Simulation summary

Ti3CaO7 (#62) | hybrid DFT (HSE06) | mean atomic volume: 13.7 Å³/atom
ReLi3N3 (#14) | DFT (r2SCAN) | mean atomic volume: 11.6 Å³/atom
Nb2TbN4 (#63) | DFT (r2SCAN) | formation energy per atom: -1.47 eV per atom
Rb3TcN3 (P21/c) | hybrid DFT (HSE06) | calculated E_g (direct): 2.31 eV
Ti4GaN3 (#194), face: (0 0 1), rich: N | DFT (r2SCAN) | minimum surface energy among (001) terminations at the N-rich end of the chemical potential range: 1.55 J/m2 | (001) work function (most stable termination, N-rich limit): 4.20 eV
InAsTe3 (#11) | r2SCAN+rVV10 | theoretical density: 6.32 g/cm3 | decomposition energy (negative if stable): 25 meV/atom | E_coh: 2.84 eV per atom | total DOS at the Fermi energy: 0.02 per eV per atom
WLa6O12 (#148) | r2SCAN+rVV10 | formation energy per atom: -3.55 eV per atom [experimental value: WLa6O12 (phase not stated): formation enthalpy -6412 kJ/mol]
NaPrMo2O8 (I-4) | DFT (r2SCAN) | mean atomic volume: 13.6 Å³/atom